crystal & symmetry & system & theory & remark & change in total supercell magnetisation on introducing a vacancy [μB] \\
\hline
Eu2O3Pr & P-3m1 & V_O^{0} & r2SCAN meta-GGA & 4f moments left out & 0.03 \\
MgAl28O42 & P3 & neutral Al vacancy & r2SCAN meta-GGA & - & 1 \\